Relaxed structures from a DFT study of these cases:
- tris(cyclopentadienyl)lanthanum adsorbed on a full inhibitor layer of aniline (bound by aniline + OH* → C6H6N* + H2O; 4.2 per nm²) on amorphous HfO2 with 6.7 OH per nm²
- the reaction [C6H6N]* + LaCp3 → C5H5* + [C6H6N]La(C5H5)2 (LaCp3 = tris(cyclopentadienyl)lanthanum) at a full inhibitor layer of aniline (bound by aniline + OH* → C6H6N* + H2O; 4.2 per nm²) on amorphous HfO2 with 6.7 OH per nm²
- the reaction O-H* + LaCp3 → O-La(C5H5)2* + CpH (LaCp3 = tris(cyclopentadienyl)lanthanum) at a full inhibitor layer of aniline (bound by aniline + OH* → C6H6N* + H2O; 4.2 per nm²) on amorphous HfO2 with 6.7 OH per nm²
- tris(cyclopentadienyl)lanthanum adsorbed on a full inhibitor layer of aniline (bound by aniline + OH* → C6H6N* + H2O; 4.2 per nm²), less one molecule per cell, on amorphous HfO2 with 6.7 OH per nm²
- the reaction [C6H5N]H* + LaCp3 → [C6H5N]La(C5H5)2* + CpH (LaCp3 = tris(cyclopentadienyl)lanthanum) at a full inhibitor layer of aniline (bound by aniline + OH* → C6H6N* + H2O; 4.2 per nm²), less one molecule per cell, on amorphous HfO2 with 6.7 OH per nm²
- the reaction O-H* + LaCp3 → O-La(C5H5)2* + CpH (LaCp3 = tris(cyclopentadienyl)lanthanum) at a full inhibitor layer of aniline (bound by aniline + OH* → C6H6N* + H2O; 4.2 per nm²), less one molecule per cell, on amorphous HfO2 with 6.7 OH per nm²

They can include metastable forms and reference structures, such as a clean host or a free molecule. Learned potentials proposed many of the starting structures, and made any amorphous part.

A slab (C45H54Hf28LaN5O58), relaxed in r2SCAN+rVV10 with the first 49 atoms held:
191
Lattice="11.0452 0 0 -0.3012 10.8186 0 0 0 35" pbc="T T F"
H 3.936 6.808 6
O 4.147 7.473 6.655
H 0.503 1.544 7.021
H 2.618 3.776 7.005
O 1.034 0.885 7.479
O 1.971 3.436 7.627
H 6.892 8.544 7.691
O 1.544 9.102 7.869
O 9.528 8.735 8.066
Hf 3.057 7.979 8.209
H 4.377 10.627 8.22
O 2.018 6.307 8.3
O 4.565 9.685 8.311
O 6.901 8.257 8.61
Hf -0.088 9.996 8.559
O 10.165 4.413 8.75
Hf 2.333 1.742 8.914
O 4.261 1.958 8.916
Hf 1.026 4.792 8.981
H 6.879 6.044 8.958
O 9.872 0.572 9.287
O 6.962 5.309 9.578
O 7.571 2.533 9.751
Hf 8.725 8.243 9.782
O 1.72 0.124 9.932
Hf 5.617 9.168 10.042
O 1.548 3.061 10.13
Hf 8.717 4.309 10.109
O 3.958 7.954 10.117
Hf 5.618 2.347 10.356
O 9.403 6.454 10.389
O 10.53 9.066 10.431
O 5.564 0.263 10.567
Hf 8.797 1.012 10.78
O 7.66 9.826 10.836
O 0.983 5.385 10.872
O 5.046 4.194 10.951
O 6.887 7.56 10.973
O 9.74 2.813 11.216
Hf 6.206 5.764 11.69
O 1.466 8.172 11.661
Hf 0.733 10.249 11.7
Hf -0.152 6.857 11.828
Hf 0.517 3.438 11.92
O 7.726 4.499 11.956
O 4.279 2.079 12.061
O 6.846 1.814 12.203
Hf 3.387 7.977 12.179
O 5.192 9.052 12.168
O 9.967 0.192 12.26
O 1.007 1.499 12.35
O 4.177 6.128 12.353
Hf 5.174 0.302 12.647
O 10.275 5.039 12.586
O 2.782 10.175 12.559
Hf 4.045 3.947 12.809
O 9.395 8.109 12.794
Hf 7.375 8.689 12.759
O 2.071 4.079 13.168
O 6.737 6.892 13.486
O 6.712 10.462 13.499
Hf 7.458 3.169 13.571
O 5.791 4.353 13.624
O 0.428 9.911 13.724
O 0.367 6.871 13.919
Hf 10.769 1.073 13.984
O -0.052 3.153 14.188
O 8.843 1.769 14.302
O 2.989 8.076 14.27
O 4.458 0.015 14.547
Hf 10.222 5.148 14.567
O 3.844 2.806 14.743
O 8.266 4.717 14.82
Hf 10.131 8.615 14.752
Hf 2.226 10.069 14.762
O 6.461 1.896 14.9
O 7.922 8.751 14.88
O 1.579 1.226 15.064
Hf 1.871 3.336 15.094
H 5.613 5.007 15.126
Hf 7.892 0.169 15.167
O 3.22 5.23 15.34
Hf 7.449 6.674 15.395
Hf 1.871 6.814 15.401
O 9.609 10.545 15.369
O 9.466 6.825 15.596
O 0.749 5.018 15.794
Hf 4.826 1.5 15.877
O 0.938 8.627 15.85
O 5.761 5.434 16.026
H 7.532 3.584 16.529
O 6.5 0.185 16.687
N 3.115 10.682 16.835
H 0.821 0.414 17.129
O 2.587 3.399 17.135
Hf 4.076 4.893 17.128
H 3.886 10.06 17.089
N 6.869 7.508 17.257
N 2.776 6.747 17.487
H 9.447 8.152 17.491
H 6.313 10.493 17.512
N 5.197 2.892 17.629
C 7.614 3.303 17.565
H 5.972 7.211 17.624
H 3.437 7.525 17.564
H 9.7 3.782 17.662
H 2.204 2.89 17.865
C 2.779 0.329 18.007
C 1.421 0.655 17.995
H 0.704 5.156 18.121
C 7.402 8.479 18.077
C 8.777 8.759 18.09
C 8.835 3.424 18.217
H 4.549 2.492 18.311
C 6.478 2.882 18.258
C 1.793 6.969 18.504
C 0.768 6.048 18.732
H 10.83 1.533 19.044
H 6.046 4.952 18.96
H 5.52 9.039 18.977
C 6.591 9.228 18.964
C 9.309 9.693 18.962
H 10.377 9.849 18.954
C 0.839 1.287 19.088
H 2.639 8.84 19.116
H 4.551 0.271 19.233
C 3.503 0.561 19.191
C 1.848 8.119 19.289
C 5.134 5.376 19.364
C 6.608 2.54 19.607
C 8.95 3.119 19.569
H 3.71 3.621 19.624
C 3.957 4.661 19.782
C -0.144 6.264 19.761
H 10.11 5.544 19.928
C 7.143 10.13 19.867
C 8.51 10.375 19.873
H 5.941 7.315 20.049
H 9.89 3.233 20.096
C 5.137 6.599 20.069
C 1.57 1.562 20.238
H 5.732 2.236 20.171
C 7.832 2.661 20.25
C 2.903 1.161 20.294
C 0.953 8.32 20.327
H 9.25 0.253 20.577
C -0.047 7.385 20.575
H 6.494 10.648 20.563
C 3.248 5.483 20.666
C 3.985 6.676 20.854
H 1.036 9.214 20.939
H 1.108 2.047 21.088
H 2.27 5.26 21.078
H 3.473 1.34 21.2
H 7.914 2.418 21.302
H 3.658 7.535 21.424
H 10.285 7.543 21.375
H 7.015 4.908 21.575
C 6.85 4.809 22.638
H 9.678 3.762 22.762
H 6.266 2.667 22.867
C 10.492 3.079 22.993
H 0.918 4.634 22.958
H 9.21 1.347 23.125
C 0.737 3.575 23.113
C 10.224 1.726 23.192
C 6.457 3.633 23.316
H 1.202 7.095 23.254
H 7.266 6.861 23.395
H 3.315 8.747 23.361
C 0.232 0.882 23.54
C 1.823 2.735 23.458
N 3.097 3.234 23.549
La 4.203 5.35 23.482
C 6.974 5.84 23.596
C 1.521 1.371 23.675
H -0.255 10.647 23.725
H 3.733 2.483 23.807
H 2.324 0.697 23.961
C 1.988 7.07 23.997
C 3.107 7.937 24.047
C 6.333 3.938 24.689
C 6.656 5.302 24.862
C 2.062 6.2 25.106
C 3.877 7.594 25.177
H 1.356 5.419 25.35
H 6.059 3.247 25.473
H 4.788 8.078 25.497
H 6.676 5.833 25.803
C 3.234 6.515 25.828
H 3.568 6.033 26.736

A slab (C29H38Hf28N4O58), relaxed in r2SCAN+rVV10 with the first 49 atoms held:
157
Lattice="11.0452 0 0 -0.3012 10.8186 0 0 0 35" pbc="T T F"
H 3.936 6.808 6
O 4.147 7.473 6.655
H 0.503 1.544 7.021
H 2.618 3.776 7.005
O 1.034 0.885 7.479
O 1.971 3.436 7.627
H 6.892 8.544 7.691
O 1.544 9.102 7.869
O 9.528 8.735 8.066
Hf 3.057 7.979 8.209
H 4.377 10.627 8.22
O 2.018 6.307 8.3
O 4.565 9.685 8.311
O 6.901 8.257 8.61
Hf -0.088 9.996 8.559
O 10.165 4.413 8.75
Hf 2.333 1.742 8.914
O 4.261 1.958 8.916
Hf 1.026 4.792 8.981
H 6.879 6.044 8.958
O 9.872 0.572 9.287
O 6.962 5.309 9.578
O 7.571 2.533 9.751
Hf 8.725 8.243 9.782
O 1.72 0.124 9.932
Hf 5.617 9.168 10.042
O 1.548 3.061 10.13
Hf 8.717 4.309 10.109
O 3.958 7.954 10.117
Hf 5.618 2.347 10.356
O 9.403 6.454 10.389
O 10.53 9.066 10.431
O 5.564 0.263 10.567
Hf 8.797 1.012 10.78
O 7.66 9.826 10.836
O 0.983 5.385 10.872
O 5.046 4.194 10.951
O 6.887 7.56 10.973
O 9.74 2.813 11.216
Hf 6.206 5.764 11.69
O 1.466 8.172 11.661
Hf 0.733 10.249 11.7
Hf -0.152 6.857 11.828
Hf 0.517 3.438 11.92
O 7.726 4.499 11.956
O 4.279 2.079 12.061
O 6.846 1.814 12.203
Hf 3.387 7.977 12.179
O 5.192 9.052 12.168
O 9.969 0.193 12.258
O 1.009 1.499 12.353
O 4.177 6.13 12.351
Hf 5.164 0.299 12.649
O 10.275 5.039 12.585
O 2.783 10.179 12.561
Hf 4.046 3.949 12.808
O 9.396 8.11 12.795
Hf 7.373 8.686 12.762
O 2.071 4.082 13.161
O 6.74 6.888 13.485
O 6.707 10.46 13.5
Hf 7.461 3.167 13.568
O 5.795 4.352 13.621
O 0.428 9.912 13.724
O 0.37 6.869 13.918
Hf 10.768 1.072 13.983
O -0.05 3.153 14.184
O 8.844 1.767 14.303
O 2.991 8.083 14.268
O 4.452 0.015 14.559
Hf 10.227 5.148 14.566
O 3.846 2.805 14.727
O 8.273 4.709 14.825
Hf 10.133 8.613 14.753
Hf 2.217 10.073 14.772
O 6.466 1.901 14.906
O 7.917 8.746 14.885
O 1.569 1.224 15.078
Hf 1.875 3.338 15.086
H 5.62 4.995 15.125
Hf 7.89 0.164 15.166
O 3.224 5.233 15.329
Hf 7.453 6.659 15.397
Hf 1.885 6.81 15.393
O 9.607 10.542 15.366
O 9.472 6.821 15.595
O 0.753 5.011 15.796
O 0.94 8.632 15.847
Hf 4.827 1.512 15.874
O 5.773 5.42 16.025
H 7.612 3.482 16.554
O 6.495 0.174 16.682
N 3.106 10.706 16.86
O 2.621 3.366 17.107
Hf 4.086 4.896 17.135
H 3.886 10.086 17.09
H 0.85 0.579 17.233
N 6.906 7.46 17.281
N 2.807 6.773 17.455
H 3.5 7.523 17.515
H 9.466 8.175 17.477
H 6.303 10.473 17.501
N 5.235 2.869 17.63
C 7.657 3.269 17.611
H 6.031 7.13 17.676
H 9.737 3.762 17.751
H 2.209 2.906 17.852
C 2.819 0.344 18.056
C 1.477 0.738 18.101
H 0.651 5.302 18.059
C 7.421 8.459 18.077
C 8.786 8.784 18.061
H 4.579 2.484 18.311
C 6.496 2.894 18.289
C 8.852 3.442 18.297
C 1.862 7.022 18.495
C 0.775 6.169 18.696
H 6.02 5.008 18.904
C 9.299 9.77 18.886
H 10.363 9.955 18.861
H 5.539 8.963 19.003
C 6.598 9.201 18.958
H 4.624 0.178 19.223
C 3.585 0.498 19.226
C 0.95 1.333 19.243
H 10.954 1.633 19.238
H 2.849 8.796 19.172
C 5.095 5.414 19.299
C 1.998 8.14 19.312
H 3.7 3.616 19.491
C 6.581 2.649 19.664
C 8.917 3.243 19.672
C 3.927 4.653 19.693
C -0.139 6.434 19.71
H 10.054 5.777 19.839
C 7.129 10.166 19.805
C 8.484 10.467 19.771
H 5.685 2.382 20.213
H 9.841 3.413 20.212
C 5.124 6.55 20.152
H 5.922 7.274 20.174
C 7.773 2.834 20.347
C 1.096 8.391 20.333
H 9.198 0.404 20.425
C 3.044 1.066 20.373
C 1.726 1.513 20.384
C 0.021 7.534 20.542
H 6.473 10.694 20.489
C 3.28 5.362 20.711
C 4.026 6.515 21.004
H 1.234 9.264 20.961
H 2.348 5.073 21.177
H 3.66 1.174 21.258
H 1.309 1.976 21.269
H 10.345 7.738 21.323
H 7.802 2.673 21.418
H 3.764 7.265 21.737

A molecule (C16H16LaN), relaxed in r2SCAN+rVV10:
34
C16H16LaN
N 0.619 -2.196 0.552
C -0.521 -2.187 -0.191
C -1.777 -2.7 0.225
C -2.916 -2.492 -0.521
C -2.886 -1.753 -1.711
C -1.671 -1.274 -2.166
C -0.501 -1.495 -1.436
H 0.499 -2.751 1.394
H -1.827 -3.256 1.156
H -3.858 -2.899 -0.17
H -3.792 -1.591 -2.279
H -1.613 -0.751 -3.114
H 0.463 -1.27 -1.895
La 0.846 0.212 0.396
C 3.567 0.637 -0.223
C 2.988 0.272 -1.455
C 2.137 1.325 -1.864
C 2.2 2.344 -0.889
C 3.077 1.917 0.132
H 4.277 0.049 0.342
H 3.17 -0.648 -1.993
H 1.565 1.359 -2.781
H 1.671 3.286 -0.918
H 3.353 2.483 1.01
C -0.212 1.181 2.807
C -0.196 2.304 1.947
C -1.154 2.087 0.934
C -1.768 0.833 1.17
C -1.189 0.277 2.33
H 0.393 1.055 3.695
H 0.433 3.176 2.052
H -1.391 2.768 0.128
H -2.538 0.375 0.565
H -1.448 -0.675 2.77

A slab (C39H49Hf28LaN4O59), relaxed in r2SCAN+rVV10 with the first 49 atoms held:
180
Lattice="11.0452 0 0 -0.3012 10.8186 0 0 0 32.5" pbc="T T F"
H 3.936 6.808 6
O 4.147 7.473 6.655
H 0.503 1.544 7.021
H 2.618 3.776 7.005
O 1.034 0.885 7.479
O 1.971 3.436 7.627
H 6.892 8.544 7.691
O 1.544 9.102 7.869
O 9.528 8.735 8.066
Hf 3.057 7.979 8.209
H 4.377 10.627 8.22
O 2.018 6.307 8.3
O 4.565 9.685 8.312
O 6.901 8.257 8.61
Hf -0.088 9.996 8.559
O 10.165 4.413 8.75
Hf 2.333 1.742 8.914
O 4.261 1.958 8.916
Hf 1.026 4.792 8.981
H 6.879 6.044 8.958
O 9.872 0.572 9.287
O 6.962 5.309 9.578
O 7.571 2.533 9.751
Hf 8.725 8.243 9.782
O 1.72 0.124 9.932
Hf 5.617 9.168 10.042
O 1.548 3.061 10.13
Hf 8.717 4.309 10.109
O 3.958 7.954 10.117
Hf 5.618 2.347 10.356
O 9.403 6.454 10.389
O 10.53 9.066 10.431
O 5.564 0.263 10.567
Hf 8.797 1.012 10.78
O 7.66 9.826 10.836
O 0.983 5.385 10.872
O 5.046 4.194 10.951
O 6.887 7.56 10.973
O 9.74 2.813 11.216
Hf 6.206 5.764 11.69
O 1.466 8.172 11.661
Hf 0.733 10.249 11.7
Hf -0.152 6.857 11.828
Hf 0.517 3.438 11.92
O 7.726 4.499 11.956
O 4.279 2.079 12.061
O 6.846 1.814 12.203
Hf 3.387 7.977 12.179
O 5.192 9.052 12.168
O 9.97 0.19 12.26
O 1.005 1.497 12.355
O 4.176 6.125 12.354
Hf 5.165 0.298 12.642
O 10.281 5.037 12.59
O 2.787 10.188 12.551
Hf 4.041 3.951 12.816
O 9.396 8.11 12.797
Hf 7.372 8.69 12.762
O 2.068 4.034 13.155
O 6.745 6.886 13.476
O 6.703 10.461 13.514
Hf 7.483 3.154 13.57
O 5.806 4.333 13.61
O 0.438 9.912 13.729
O 0.385 6.874 13.906
Hf 10.781 1.073 13.989
O -0.051 3.157 14.212
O 2.983 8.109 14.248
O 8.853 1.753 14.3
O 4.456 0.045 14.547
Hf 10.237 5.149 14.574
Hf 10.135 8.617 14.749
O 3.862 2.824 14.805
O 8.289 4.692 14.835
Hf 2.231 10.089 14.766
O 6.496 1.916 14.949
O 7.919 8.745 14.886
H 5.719 4.928 14.985
O 1.577 1.232 15.091
Hf 1.869 3.362 15.115
Hf 7.9 0.155 15.18
O 3.18 5.224 15.203
Hf 7.473 6.652 15.386
Hf 1.879 6.835 15.378
O 9.617 10.539 15.364
O 9.487 6.826 15.587
O 0.743 5.05 15.824
Hf 4.851 1.494 15.905
O 5.827 5.362 15.911
O 0.944 8.627 15.869
O 6.511 0.174 16.708
H 7.559 3.437 16.721
N 3.149 10.656 16.831
Hf 4.146 4.913 16.97
H 3.911 9.993 16.991
O 2.556 3.489 17.157
O 3.001 6.727 17.183
H 0.966 0.714 17.305
N 6.929 7.369 17.289
H 9.407 8.341 17.369
H 6.279 10.428 17.502
N 5.112 2.89 17.672
H 6.078 6.985 17.686
C 7.534 3.264 17.788
H 2.218 2.972 17.901
H 3.043 7.332 17.929
H 9.62 3.666 18.049
C 8.693 8.891 17.971
C 2.897 0.185 18.082
C 7.376 8.416 18.066
C 1.592 0.687 18.19
H 4.392 2.601 18.335
C 6.323 2.942 18.408
C 8.689 3.403 18.545
H 10.163 10.262 18.643
C 9.131 9.957 18.735
N 4.815 5.504 18.894
H 0.362 6.594 18.864
H 5.648 4.925 19.011
C 6.531 9.066 18.99
H 5.517 8.7 19.112
C 3.673 0.118 19.249
H 4.387 10.562 19.184
C 1.107 1.129 19.416
H 0.097 1.522 19.475
C 8.291 10.58 19.649
H 2.773 7.096 19.673
C 0.032 7.15 19.733
H 1.311 8.978 19.685
C 6.3 2.762 19.797
C 6.99 10.116 19.779
C 8.66 3.225 19.924
H 0.354 4.27 19.917
C 4.792 6.363 19.969
H 3.007 4.47 20.075
C 0.54 8.394 20.171
H 8.951 0.577 20.262
H 5.356 2.535 20.285
C 3.685 7.186 20.255
C 3.171 0.547 20.471
C 7.46 2.905 20.545
H 9.565 3.32 20.507
H 9.422 5.89 20.518
H 6.318 10.574 20.498
C 1.887 1.063 20.566
H 6.768 5.833 20.632
C 10.027 6.782 20.6
C 0.939 4.149 20.817
C 5.903 6.459 20.83
C 2.335 4.273 20.899
C 3.736 8.115 21.293
C -0.187 8.79 21.312
H 3.801 0.491 21.354
H 2.896 8.792 21.436
H 1.509 1.438 21.508
H 7.423 2.764 21.62
C 9.896 7.792 21.58
C 5.929 7.362 21.877
H -0.043 9.707 21.866
C 0.447 3.874 22.116
C 4.854 8.215 22.112
C 2.721 4.066 22.247
La 1.286 6.561 22.257
H 10.46 3.722 22.401
H 9.173 7.809 22.383
H 6.814 7.423 22.5
H 3.733 4.097 22.629
H 4.882 8.937 22.919
C 1.556 3.803 22.992
H 2.212 9.452 23.917
H 1.506 3.591 24.049
C 1.865 8.488 24.266
H 10.707 8.759 24.333
C 0.523 8.128 24.492
H 3.757 7.343 24.577
C 2.678 7.381 24.618
C 0.498 6.793 24.956
C 1.836 6.344 25.054
H 10.662 6.233 25.237
H 2.16 5.378 25.407

A slab (C39H49Hf28LaN4O59), relaxed in r2SCAN+rVV10 with the first 49 atoms held:
180
Lattice="11.0452 0 0 -0.3012 10.8186 0 0 0 32.5" pbc="T T F"
H 3.936 6.808 6
O 4.147 7.473 6.655
H 0.503 1.544 7.021
H 2.618 3.776 7.005
O 1.034 0.885 7.479
O 1.971 3.436 7.627
H 6.892 8.544 7.691
O 1.544 9.102 7.87
O 9.528 8.735 8.066
Hf 3.057 7.979 8.209
H 4.377 10.627 8.22
O 2.018 6.307 8.3
O 4.565 9.685 8.312
O 6.901 8.257 8.61
Hf -0.088 9.996 8.559
O 10.165 4.413 8.75
Hf 2.333 1.742 8.914
O 4.261 1.958 8.916
Hf 1.026 4.792 8.981
H 6.879 6.044 8.958
O 9.872 0.572 9.287
O 6.962 5.309 9.578
O 7.571 2.533 9.751
Hf 8.725 8.243 9.782
O 1.72 0.124 9.932
Hf 5.617 9.168 10.042
O 1.548 3.061 10.13
Hf 8.717 4.309 10.109
O 3.958 7.954 10.117
Hf 5.618 2.347 10.356
O 9.403 6.454 10.389
O 10.53 9.066 10.431
O 5.564 0.263 10.567
Hf 8.797 1.012 10.78
O 7.66 9.826 10.836
O 0.983 5.385 10.872
O 5.046 4.194 10.951
O 6.887 7.56 10.973
O 9.74 2.813 11.216
Hf 6.206 5.764 11.69
O 1.466 8.172 11.661
Hf 0.733 10.249 11.7
Hf -0.152 6.857 11.828
Hf 0.517 3.438 11.92
O 7.726 4.499 11.956
O 4.279 2.079 12.061
O 6.846 1.814 12.203
Hf 3.387 7.977 12.179
O 5.192 9.052 12.168
O 9.967 0.187 12.264
O 1.001 1.494 12.354
O 4.177 6.125 12.353
Hf 5.158 0.297 12.646
O 10.284 5.036 12.591
O 2.788 10.192 12.553
Hf 4.042 3.952 12.817
O 9.399 8.109 12.802
Hf 7.375 8.688 12.76
O 2.069 4.028 13.149
O 6.749 6.887 13.478
O 6.703 10.458 13.507
Hf 7.481 3.156 13.565
O 5.806 4.336 13.612
O 0.438 9.91 13.731
O 0.389 6.87 13.905
Hf 10.781 1.072 13.99
O -0.048 3.156 14.213
O 2.986 8.109 14.242
O 8.854 1.759 14.297
O 4.46 0.031 14.561
Hf 10.244 5.149 14.576
O 3.868 2.812 14.796
O 8.292 4.707 14.817
Hf 10.141 8.617 14.755
Hf 2.231 10.088 14.774
O 6.489 1.903 14.937
O 7.924 8.747 14.892
H 5.715 4.959 14.977
O 1.582 1.225 15.082
Hf 1.873 3.357 15.108
Hf 7.899 0.162 15.168
O 3.185 5.208 15.185
Hf 7.482 6.659 15.389
Hf 1.897 6.826 15.369
O 9.615 10.54 15.378
O 9.496 6.827 15.595
O 0.754 5.043 15.827
Hf 4.85 1.496 15.91
O 5.825 5.396 15.902
O 0.949 8.618 15.871
H 7.564 3.462 16.58
O 6.53 0.164 16.715
N 3.123 10.673 16.854
Hf 4.158 4.901 16.966
O 2.598 3.447 17.133
O 3.071 6.756 17.131
H 3.882 10.018 17.059
H 0.885 0.609 17.261
N 6.954 7.368 17.313
H 6.329 10.435 17.516
N 5.174 2.916 17.646
C 7.596 3.299 17.646
H 6.037 7.089 17.648
H 9.519 8.043 17.566
H 9.691 3.724 17.794
H 2.171 3.05 17.903
H 3.083 7.324 17.909
C 2.847 0.273 18.072
C 1.517 0.713 18.135
C 7.467 8.347 18.136
C 8.841 8.65 18.155
H 4.481 2.634 18.341
C 6.419 2.987 18.329
C 8.788 3.45 18.337
N 4.647 5.432 18.957
C 6.638 9.089 19.007
C 9.347 9.636 18.986
H 10.415 9.823 18.977
H 5.58 8.842 19.054
H 4.649 0.011 19.223
C 3.62 0.36 19.242
H 5.489 4.898 19.179
C 1.012 1.284 19.299
H -0.018 1.623 19.315
H 0.269 6.71 19.484
H 2.417 6.819 19.505
C 6.472 2.817 19.718
C 8.836 3.295 19.717
C 7.158 10.071 19.842
C 8.517 10.366 19.832
C 4.486 6.385 19.94
C 3.286 7.108 20.082
H 5.559 2.585 20.26
H 9.758 3.46 20.257
C 3.103 0.911 20.407
C 1.8 1.397 20.442
C 7.672 2.973 20.402
C -0.019 6.174 20.379
H 9.217 0.319 20.478
H 1.49 4.527 20.525
H 6.492 10.612 20.507
H 6.463 6.136 20.761
C 5.531 6.69 20.837
C 0.607 5.017 20.915
H 9.234 7.307 21.013
C 3.183 8.158 20.992
H 2.28 8.768 21
C 9.91 6.479 21.176
H 3.729 0.967 21.291
H 1.394 1.831 21.348
H 7.694 2.859 21.48
H -0.187 9.828 21.554
C 5.401 7.699 21.773
C 4.236 8.462 21.85
C 10.906 4.61 22.041
C 9.842 5.526 22.217
H 6.229 7.913 22.44
H 4.153 9.274 22.562
C 0.01 9.537 22.577
H 0.064 3.756 22.669
La 1.147 6.943 22.935
H 2.059 10.334 22.941
H 9.088 5.479 22.991
H 4.316 5.578 23
H 9.168 8.531 23.177
H 2.408 3.73 23.263
C 1.197 9.794 23.307
C 10.165 8.858 23.432
C 3.519 5.591 23.729
C 2.514 4.618 23.869
C 1.042 9.265 24.602
C 3.306 6.587 24.713
C -0.239 8.672 24.678
C 1.663 5.013 24.926
H 3.919 7.462 24.875
H 0.804 4.467 25.292
H 1.773 9.304 25.396
C 2.167 6.222 25.459
H 10.377 8.197 25.549
H 1.749 6.768 26.291

A slab (C39H49Hf28LaN4O59), relaxed in r2SCAN+rVV10 with the first 49 atoms held:
180
Lattice="11.0452 0 0 -0.3012 10.8186 0 0 0 32.5" pbc="T T F"
H 3.936 6.808 6
O 4.147 7.473 6.655
H 0.503 1.544 7.021
H 2.618 3.776 7.005
O 1.034 0.885 7.479
O 1.971 3.436 7.627
H 6.892 8.544 7.691
O 1.544 9.102 7.87
O 9.528 8.735 8.066
Hf 3.057 7.979 8.209
H 4.377 10.627 8.22
O 2.018 6.307 8.3
O 4.565 9.685 8.312
O 6.901 8.257 8.61
Hf -0.088 9.996 8.559
O 10.165 4.413 8.75
Hf 2.333 1.742 8.914
O 4.261 1.958 8.916
Hf 1.026 4.792 8.981
H 6.879 6.044 8.958
O 9.872 0.572 9.287
O 6.962 5.309 9.578
O 7.571 2.533 9.751
Hf 8.725 8.243 9.782
O 1.72 0.124 9.932
Hf 5.617 9.168 10.042
O 1.548 3.061 10.13
Hf 8.717 4.309 10.109
O 3.958 7.954 10.117
Hf 5.618 2.347 10.356
O 9.403 6.454 10.389
O 10.53 9.066 10.431
O 5.564 0.263 10.567
Hf 8.797 1.012 10.78
O 7.66 9.826 10.836
O 0.983 5.385 10.872
O 5.046 4.194 10.951
O 6.887 7.56 10.973
O 9.74 2.813 11.216
Hf 6.206 5.764 11.69
O 1.466 8.172 11.661
Hf 0.733 10.249 11.7
Hf -0.152 6.857 11.828
Hf 0.517 3.438 11.92
O 7.726 4.499 11.956
O 4.279 2.079 12.061
O 6.846 1.814 12.203
Hf 3.387 7.977 12.179
O 5.192 9.052 12.168
O 9.968 0.187 12.263
O 1.001 1.495 12.353
O 4.178 6.126 12.354
Hf 5.157 0.296 12.646
O 10.284 5.036 12.592
O 2.788 10.193 12.554
Hf 4.042 3.952 12.817
O 9.399 8.109 12.803
Hf 7.375 8.688 12.761
O 2.069 4.027 13.148
O 6.75 6.886 13.478
O 6.703 10.458 13.506
Hf 7.482 3.155 13.565
O 5.807 4.336 13.613
O 0.437 9.91 13.731
O 0.388 6.87 13.905
Hf 10.781 1.071 13.99
O -0.048 3.155 14.214
O 2.986 8.109 14.24
O 8.854 1.757 14.295
O 4.461 0.03 14.562
Hf 10.245 5.149 14.576
O 3.869 2.811 14.797
O 8.293 4.707 14.819
Hf 10.14 8.617 14.755
Hf 2.231 10.089 14.774
O 6.49 1.903 14.939
O 7.924 8.747 14.892
H 5.718 4.956 14.971
O 1.583 1.224 15.079
Hf 1.873 3.358 15.107
Hf 7.898 0.161 15.168
O 3.186 5.207 15.179
Hf 7.483 6.656 15.389
Hf 1.897 6.826 15.367
O 9.615 10.54 15.379
O 9.496 6.827 15.597
O 0.755 5.043 15.827
Hf 4.851 1.495 15.91
O 5.826 5.393 15.898
O 0.95 8.618 15.869
H 7.57 3.459 16.6
O 6.53 0.162 16.715
N 3.12 10.675 16.855
Hf 4.159 4.898 16.96
O 2.595 3.447 17.131
O 3.072 6.753 17.127
H 3.877 10.021 17.064
H 0.877 0.606 17.249
N 6.957 7.362 17.316
H 6.33 10.433 17.516
N 5.17 2.914 17.647
H 6.031 7.098 17.637
H 9.524 8.017 17.591
C 7.591 3.299 17.667
H 9.684 3.728 17.836
H 2.172 3.044 17.899
H 3.069 7.307 17.916
C 2.834 0.27 18.071
C 1.503 0.708 18.126
C 7.469 8.338 18.142
C 8.846 8.628 18.176
H 4.472 2.635 18.34
C 6.408 2.988 18.341
C 8.777 3.454 18.37
N 4.639 5.435 18.952
H 5.576 8.85 19.035
C 6.636 9.089 19.001
C 9.351 9.614 19.009
H 10.419 9.795 19.013
H 4.629 0.006 19.234
C 3.599 0.352 19.247
H 5.504 4.94 19.177
C 0.989 1.272 19.29
H -0.042 1.611 19.3
H 2.337 6.686 19.481
C 6.448 2.822 19.73
H 0.179 6.683 19.659
C 8.812 3.298 19.751
C 7.154 10.07 19.839
C 8.515 10.354 19.842
C 4.424 6.383 19.929
C 3.181 7.03 20.064
H 5.528 2.595 20.263
H 9.729 3.46 20.3
C 3.073 0.897 20.411
C 1.768 1.38 20.439
C 7.641 2.977 20.425
H 9.214 0.311 20.485
C -0.078 6.108 20.54
H 6.485 10.621 20.493
H 1.453 4.474 20.578
H 6.409 6.255 20.759
C 5.445 6.753 20.829
C 0.577 4.94 21.012
C 3.009 8.073 20.972
H 2.066 8.62 20.978
H 3.693 0.951 21.3
H 1.357 1.816 21.341
H 9.187 7.199 21.277
C 9.874 6.372 21.383
H 7.653 2.865 21.504
C 5.249 7.753 21.763
C 4.038 8.443 21.834
H 10.392 9.51 21.877
C 10.918 4.485 22.147
C 9.851 5.381 22.39
H 6.059 8.02 22.432
H 3.901 9.249 22.544
H 0.104 3.612 22.738
H 4.319 5.396 22.849
C -0.23 9.293 22.848
H 1.764 10.27 22.751
La 1.172 6.813 23.061
H 9.124 5.298 23.187
H 2.416 3.583 23.31
C 1.05 9.68 23.308
C 3.592 5.43 23.647
C 2.59 4.477 23.891
H 9.187 8.161 23.858
C 10.182 8.583 23.89
C 3.489 6.439 24.639
C 1.211 9.203 24.625
H 4.132 7.302 24.736
C 1.845 4.898 25.017
C 0.028 8.521 24.985
H 2.081 9.341 25.252
H 1.014 4.372 25.466
C 2.419 6.102 25.489
H -0.174 8.058 25.941
H 2.092 6.663 26.352
